Relaxed structures from a DFT study of interstitial O near the interface of SiO2 on the polar faces of 4H-SiC

They can include metastable forms and reference structures, such as a clean host or a free molecule. Learned potentials proposed many of the starting structures, and made any amorphous part.

A periodic cell (C182H16O127Si240, charge -2), relaxed in HSE06:
565
Lattice="10.6704 11.089 0 -11.524 11.089 0 -0.8096 0.6209 25.9901" pbc="T T T"
C 4.058 4.633 0.515
C 3.629 15.723 0.511
C 3.166 7.624 0.638
C 2.739 18.713 0.638
C 0.969 5.3 0.734
C -4.944 6.862 0.711
C 6.153 6.862 0.715
C -2.827 9.033 0.709
C 8.27 9.031 0.71
C -3.56 12.137 0.744
C 7.537 12.135 0.743
C -6.587 12.722 0.657
C 4.507 12.723 0.659
C 0.541 16.389 0.736
C 1.888 2.38 0.773
C -1.082 3.052 0.802
C -1.914 6.068 0.814
C 0.181 8.29 0.815
C -5.791 9.817 0.789
C 5.305 9.816 0.792
C -8.779 10.561 0.773
C 2.317 10.561 0.773
C -0.673 11.202 0.781
C 10.424 11.202 0.78
C 1.458 13.47 0.774
C -1.51 14.142 0.806
C -4.492 14.98 0.792
C 6.605 14.979 0.787
C -2.34 17.157 0.817
C -0.246 19.378 0.817
Si 2.751 5.851 1.185
Si -7.895 13.985 1.246
Si 3.199 13.987 1.246
Si 2.322 16.941 1.185
Si -6.223 8.086 1.341
Si 4.874 8.085 1.345
Si -4.064 10.328 1.284
Si 7.033 10.326 1.285
Si -5.789 16.217 1.308
Si 5.306 16.217 1.301
Si 0.608 3.579 1.399
Si -2.361 4.32 1.4
Si -0.227 6.585 1.447
Si -3.246 7.323 1.356
Si 1.893 8.819 1.356
Si -1.118 9.5 1.388
Si -7.062 11.044 1.373
Si 4.034 11.043 1.373
Si -10.065 11.75 1.395
Si 1.031 11.751 1.396
Si -4.926 13.265 1.366
Si 6.17 13.265 1.362
Si 0.179 14.669 1.403
Si -2.787 15.41 1.406
Si -3.672 18.41 1.361
Si 1.467 19.907 1.357
Si -1.544 20.588 1.389
Si -1.891 12.455 1.514
Si 9.206 12.454 1.511
Si -0.654 17.673 1.452
C 2.752 5.841 3.132
C 2.322 16.93 3.133
C -3.223 7.319 3.235
C -6.221 8.072 3.22
C 4.878 8.07 3.225
C 1.906 8.804 3.239
C -4.063 10.313 3.199
C 7.034 10.311 3.198
C -7.061 11.036 3.248
C 4.035 11.035 3.247
C -4.929 13.24 3.247
C 6.167 13.239 3.242
C -7.901 13.986 3.169
C 3.193 13.987 3.168
C -5.796 16.199 3.204
C 5.299 16.199 3.198
C -3.648 18.407 3.24
C 1.478 19.892 3.24
C 0.621 3.608 3.271
C -2.362 4.356 3.268
C -0.221 6.57 3.295
C -1.099 9.52 3.265
C -10.055 11.756 3.268
C 1.042 11.756 3.27
C -1.922 12.477 3.344
C 9.176 12.476 3.34
C 0.192 14.697 3.275
C -2.789 15.446 3.275
C -0.649 17.659 3.3
C -1.525 20.608 3.266
Si 2.343 4.124 3.83
Si 4.45 6.339 3.836
Si -4.506 8.571 3.84
Si 6.593 8.569 3.847
Si 4.881 14.475 3.849
Si 1.913 15.213 3.833
Si 4.02 17.429 3.829
Si 0.211 1.894 3.929
Si -0.652 4.842 3.898
Si -3.661 5.594 3.857
Si 1.499 7.07 3.858
Si -1.517 7.802 3.892
Si -7.491 9.306 3.872
Si 3.607 9.306 3.873
Si 0.619 10.024 3.887
Si 8.726 10.749 3.906
Si -2.372 10.751 3.909
Si -5.353 11.519 3.873
Si 5.744 11.517 3.868
Si -8.338 12.267 3.866
Si 2.759 12.267 3.864
Si -0.217 12.984 3.933
Si -3.226 13.722 3.905
Si 7.871 13.721 3.897
Si -6.213 14.476 3.856
Si -1.08 15.932 3.908
Si -4.086 16.683 3.868
Si 1.068 18.159 3.864
Si -1.944 18.891 3.9
Si 0.192 21.114 3.888
C 2.346 4.124 5.735
C -3.657 5.594 5.743
C 4.458 6.34 5.735
C 1.497 7.07 5.748
C -4.508 8.564 5.733
C 6.594 8.562 5.742
C -6.21 14.469 5.75
C 4.885 14.468 5.743
C 1.914 15.212 5.739
C 4.025 17.431 5.726
C 0.202 1.896 5.796
C -0.653 4.846 5.769
C -1.513 7.803 5.767
C -7.489 9.303 5.759
C 3.61 9.302 5.761
C 0.623 10.027 5.774
C -2.372 10.755 5.784
C 8.724 10.754 5.778
C -5.353 11.508 5.76
C 5.744 11.504 5.753
C -8.339 12.262 5.761
C 2.76 12.26 5.758
C -0.225 12.984 5.8
C -3.226 13.721 5.779
C 7.87 13.719 5.77
C -1.083 15.936 5.78
C -4.08 16.683 5.755
C 1.063 18.159 5.754
C -1.939 18.894 5.776
C 0.196 21.118 5.773
Si 0.643 3.626 6.384
Si -2.37 4.359 6.373
Si 2.767 5.841 6.39
Si -0.214 6.575 6.371
Si -3.233 7.325 6.362
Si -6.213 8.065 6.373
Si 4.889 8.064 6.379
Si 1.911 8.795 6.392
Si -1.086 9.527 6.398
Si -4.082 10.275 6.399
Si 7.017 10.276 6.401
Si -7.059 11.025 6.396
Si 4.039 11.024 6.394
Si -10.041 11.755 6.409
Si 1.059 11.756 6.406
Si -1.944 12.486 6.4
Si 9.153 12.482 6.39
Si -4.936 13.23 6.394
Si 6.158 13.225 6.38
Si -7.908 13.981 6.395
Si 3.185 13.979 6.393
Si 0.21 14.714 6.396
Si -2.796 15.449 6.393
Si -5.789 16.196 6.379
Si 5.301 16.199 6.362
Si 2.335 16.931 6.389
Si -0.648 17.664 6.391
Si -3.654 18.412 6.383
Si 1.481 19.885 6.394
Si -1.512 20.62 6.402
C -2.365 4.356 8.243
C -0.207 6.577 8.239
C -3.235 7.329 8.231
C 5.299 16.199 8.238
C 0.65 3.626 8.254
C 2.767 5.838 8.281
C -6.211 8.061 8.261
C 4.892 8.062 8.265
C -9.189 8.796 8.274
C 1.913 8.793 8.274
C -1.083 9.526 8.27
C -4.083 10.275 8.279
C 7.016 10.281 8.281
C -7.061 11.02 8.283
C 4.039 11.019 8.282
C -10.042 11.759 8.289
C 1.06 11.757 8.283
C -1.943 12.483 8.266
C 9.152 12.479 8.253
C -4.94 13.221 8.271
C 6.154 13.215 8.255
C -7.907 13.975 8.286
C 3.186 13.972 8.284
C 0.212 14.713 8.267
C -2.792 15.443 8.261
C -5.787 16.195 8.258
C 2.333 16.928 8.276
C -0.646 17.668 8.263
C -3.653 18.416 8.254
C -1.51 20.628 8.27
Si -1.053 3.104 8.846
Si -1.931 6.113 8.821
Si 6.566 14.946 8.833
Si 1.06 5.343 8.912
Si -4.933 6.829 8.887
Si -7.911 7.564 8.918
Si 3.196 7.563 8.921
Si 0.204 8.295 8.896
Si -2.799 9.043 8.899
Si -5.789 9.781 8.922
Si 5.314 9.782 8.925
Si -8.764 10.521 8.918
Si 2.337 10.52 8.914
Si -11.759 11.262 8.916
Si -0.655 11.257 8.895
Si -3.65 12.001 8.918
Si 7.45 12.007 8.916
Si -6.639 12.739 8.946
Si 4.456 12.739 8.942
Si -9.609 13.487 8.929
Si 1.48 13.49 8.933
Si -1.494 14.205 8.887
Si -4.513 14.949 8.881
Si -7.479 15.695 8.931
Si 3.607 15.695 8.919
Si 0.627 16.431 8.92
Si -2.365 17.182 8.876
Si -5.355 17.918 8.904
Si -0.231 19.396 8.905
Si -3.218 20.14 8.907
C -1.039 3.095 10.698
C -1.93 6.118 10.662
C -1.485 14.186 10.749
C -4.521 14.933 10.736
C 6.558 14.937 10.678
C -2.368 17.176 10.731
C 1.06 5.338 10.812
C -4.931 6.827 10.778
C -7.906 7.564 10.815
C 3.201 7.565 10.818
C 0.203 8.282 10.777
C -2.799 9.037 10.786
C -5.79 9.777 10.818
C 5.314 9.783 10.821
C -8.768 10.523 10.797
C 2.336 10.518 10.793
C -0.649 11.248 10.759
C -11.764 11.271 10.794
C -3.647 11.995 10.805
C 7.454 12.018 10.815
C -9.61 13.496 10.826
C 1.477 13.497 10.831
C -7.472 15.696 10.831
C 3.614 15.693 10.817
C 0.63 16.426 10.807
C -5.354 17.92 10.785
C -0.234 19.4 10.773
C -3.22 20.15 10.777
C -6.645 12.732 10.858
C 4.455 12.737 10.862
Si -2.361 4.351 11.084
Si -2.795 15.418 11.29
Si -1.503 1.425 11.447
Si -5.326 5.089 11.385
Si -0.251 6.553 11.39
Si -3.214 7.294 11.381
Si -9.208 8.8 11.418
Si 1.904 8.794 11.413
Si -1.075 9.529 11.38
Si -4.079 10.273 11.434
Si 7.028 10.283 11.437
Si -10.055 11.76 11.41
Si 1.048 11.755 11.401
Si -1.921 12.474 11.42
Si 6.181 13.253 11.446
Si -5.734 16.187 11.425
Si 2.334 16.926 11.45
Si -0.671 17.671 11.39
Si -3.634 18.418 11.392
Si -1.516 20.624 11.448
Si 0.61 3.617 11.452
Si 2.775 5.84 11.455
Si -6.201 8.056 11.461
Si 4.912 8.058 11.473
Si -7.078 10.994 11.48
Si 4.027 10.994 11.48
Si -4.918 13.233 11.463
Si -7.914 13.987 11.505
Si 3.171 13.985 11.501
Si 0.169 14.717 11.485
C -2.356 4.338 12.804
C -2.809 15.353 13.058
C -1.07 9.517 13.242
C 1.051 11.756 13.246
C -0.643 17.632 13.215
C -3.664 18.419 13.221
C -5.277 5.078 13.262
C -0.28 6.517 13.286
C -3.196 7.259 13.271
C -9.217 8.802 13.284
C 1.881 8.79 13.283
C -4.084 10.26 13.318
C 7.018 10.308 13.315
C -10.046 11.762 13.26
C -1.905 12.436 13.292
C -5.695 16.18 13.299
C 2.367 16.937 13.346
C -1.527 20.632 13.289
C -1.512 1.467 13.404
C 0.571 3.622 13.398
C 2.787 5.858 13.353
C -6.183 8.048 13.397
C 4.922 8.063 13.412
C -7.085 10.967 13.399
C 4.021 10.979 13.397
C -4.912 13.216 13.356
C 6.194 13.274 13.374
C 0.133 14.714 13.426
C -7.928 14.009 13.457
C 3.158 14.002 13.456
Si -0.897 4.783 13.83
Si -3.457 5.431 13.78
Si -1.497 7.794 13.832
Si -2.736 2.877 13.856
Si -6.548 6.292 13.909
Si 4.562 6.298 13.924
Si 1.424 7.066 13.883
Si -4.437 8.516 13.947
Si 6.688 8.555 13.94
Si 0.617 10.04 13.87
Si -2.354 10.742 13.883
Si 8.747 10.778 13.909
Si -8.366 12.235 13.95
Si -1.292 15.978 13.93
Si -3.855 16.65 13.875
Si 0.996 18.163 13.856
Si 0.149 21.115 13.879
Si 0.225 1.867 13.974
Si 2.256 4.192 14.031
Si -7.554 9.213 14.024
Si 3.557 9.213 14.026
Si -5.367 11.506 13.964
Si 5.744 11.525 13.956
Si 2.724 12.226 13.955
Si -0.235 12.953 13.967
Si -3.133 13.73 13.965
Si -6.138 14.493 13.956
Si 4.917 14.502 13.952
Si 1.813 15.274 14.032
Si -1.99 18.606 14.093
C -2.373 4.402 15.118
C -2.449 16.86 15.12
H 1.258 7.142 15.33
H 0.836 18.219 15.306
O -6.311 6.163 15.541
O -1.563 7.917 15.464
O -10.405 10.222 15.524
O 0.663 10.197 15.515
O -2.348 10.483 15.515
O -2.789 13.837 15.477
O 0.416 1.66 15.64
O 1.977 4.489 15.646
O 4.761 6.161 15.558
O -4.108 8.544 15.578
O 7.053 8.61 15.569
O -7.767 8.937 15.648
O 3.311 8.938 15.646
O 8.666 10.672 15.565
O -5.493 11.533 15.584
O 5.617 11.562 15.575
O -8.577 12.14 15.581
O 2.519 12.091 15.584
O 0.009 12.729 15.6
O -6.016 14.71 15.59
O 5.07 14.721 15.586
O -1.826 19.344 15.568
O 1.59 15.564 15.651
Si -2.61 8.992 16.098
Si -3.018 20.245 16.142
H -2.389 4.443 16.203
Si -9.997 11.641 16.2
Si 1.071 11.633 16.195
H -2.429 16.969 16.193
Si -6.346 15.995 16.506
Si 4.742 16.007 16.509
H -1.609 12.917 16.764
H -0.739 1.74 17.047
Si 2.392 5.134 17.08
O 2.426 6.749 17.092
Si -8.049 8.243 17.098
Si 3.055 8.247 17.102
Si 5.759 11.867 17.136
Si 1.957 16.23 17.079
O 1.98 17.843 17.076
Si -5.43 11.833 17.155
O 6.989 12.889 17.343
O -7.661 15.643 17.389
O 3.442 15.683 17.413
O -4.338 12.922 17.521
O -4.84 5.273 17.647
O -2.362 8.945 17.671
O -6.818 12.476 17.735
O 4.429 12.59 17.734
O -1.666 12.666 17.705
O -5.29 16.384 17.657
O -2.854 20.158 17.733
O -6.607 8.151 17.815
O 4.508 8.199 17.795
O -5.124 10.39 17.848
O -9.892 11.505 17.808
O 1.2 11.492 17.801
O -1.098 1.577 17.929
O 6.007 10.438 17.868
O -9.035 9.105 18.055
O 2.061 9.095 18.064
O 1.496 4.596 18.32
Si -2.997 13.299 18.312
O 1.063 15.696 18.317
Si 8.165 13.264 18.38
O -2.399 3.796 18.529
O -2.849 14.911 18.506
Si -5.568 9.056 18.637
Si 5.537 9.092 18.639
O -2.17 6.5 18.727
O -2.628 17.625 18.718
Si -2.734 8.011 18.924
Si -9.632 10.333 18.919
Si 1.453 10.329 18.916
Si -3.177 19.136 18.934
O -4.343 8.08 19.033
O 6.738 8.109 19.071
Si -7.029 13.29 19.122
Si 4.088 13.329 19.134
Si -5.254 5.055 19.237
Si -5.693 16.114 19.236
O -8.583 13.687 19.317
O 2.526 13.703 19.277
O -6.098 14.561 19.38
O 5.011 14.597 19.431
Si -2.436 5.094 19.494
Si -2.88 16.196 19.466
Si 1.853 3.726 19.649
O 0.049 10.026 19.65
Si 1.422 14.815 19.635
H -6.295 5.965 19.702
H -6.748 17 19.723
O -0.366 21.123 19.657
O -3.258 12.588 19.764
O 7.752 12.561 19.781
O -6.262 9.535 20.004
O 4.818 9.571 19.992
O -3.915 5.245 20.131
O -8.6 10.667 20.149
O -4.356 16.327 20.128
O 0.485 3.045 20.188
O 2.477 10.681 20.151
O 0.06 14.129 20.176
O -2.087 8.635 20.254
O -6.571 12.251 20.27
O 4.503 12.271 20.274
O -2.504 19.719 20.274
O -1.786 15.979 20.641
O -1.357 4.882 20.673
Si -7.05 10.768 20.658
Si 4.023 10.788 20.66
Si -1.024 9.711 20.81
Si -1.442 20.798 20.813
O 2.409 4.668 20.878
O 1.986 15.755 20.865
Si -0.547 3.628 21.3
O -1.836 11.004 21.339
O 9.257 11.006 21.326
Si -2.833 12.287 21.265
Si 8.242 12.269 21.281
Si -0.98 14.728 21.277
O -1.581 2.485 21.75
O 1.051 6.71 21.771
O -1.99 13.584 21.772
O 0.633 17.81 21.764
O -0.258 9.015 22.063
O -0.677 20.115 22.073
Si 1.642 5.254 22.18
O -6.583 10.699 22.213
O 4.493 10.709 22.214
O -4.173 12.044 22.183
O 6.913 12.032 22.201
Si 1.216 16.348 22.164
O 0.392 4.237 22.496
O -0.039 15.342 22.473
Si 0.187 7.647 22.763
Si -0.235 18.738 22.762
Si -5.466 11.544 23.043
Si 5.614 11.534 23.056
O -1.126 6.798 23.228
O -1.548 17.888 23.228
O 2.525 5.497 23.517
O 2.101 16.583 23.503
O -6.292 12.667 23.839
O 4.802 12.664 23.852
O 1.139 7.936 24.049
O -2.263 4.463 24.13
O -2.691 15.556 24.135
O 0.714 19.019 24.051
O -7.413 14.79 24.242
O 3.687 14.791 24.242
O -1.334 2.035 24.342
O -6.029 5.998 24.322
O -7.169 8.186 24.287
O 3.929 8.185 24.288
O -4.429 8.254 24.304
O 6.16 10.647 24.281
O -4.924 10.663 24.276
O -6.456 17.085 24.327
O -4.853 19.336 24.307
O -8.716 10.119 24.354
O 2.384 10.121 24.356
O -2.384 10.381 24.363
O -11.097 11.251 24.357
O 0.001 11.251 24.356
O -8.892 12.67 24.385
O 2.202 12.673 24.385
O -1.759 13.127 24.35
O -2.818 21.473 24.36
Si -1.504 5.879 24.493
Si -1.928 16.971 24.494
Si -7.852 16.264 24.619
Si 3.243 16.266 24.611
Si -5.786 7.518 24.836
Si 5.312 7.516 24.84
Si -8.663 8.565 24.781
Si 2.435 8.566 24.78
Si -3.788 9.685 24.844
Si 7.307 9.679 24.846
Si -7.437 13.293 24.761
Si 3.654 13.296 24.766
Si -9.597 11.325 24.924
Si 1.5 11.326 24.924
Si -1.464 11.632 24.91
Si 9.632 11.631 24.91
Si -2.296 3.123 25.071
Si -2.724 14.215 25.074
O -0.097 5.67 25.312
O -0.523 16.758 25.315
O -2.544 6.764 25.373
O -4.074 13.237 25.36
O 7.026 13.231 25.358
O -2.965 17.857 25.376
H 0.997 3.01 25.669
H -0.647 8.867 25.711
H 4.466 10.447 25.69
H -6.629 10.451 25.687
H 0.564 14.1 25.671
H -5.271 15.588 25.689
H 5.825 15.586 25.683
H -1.074 19.951 25.713
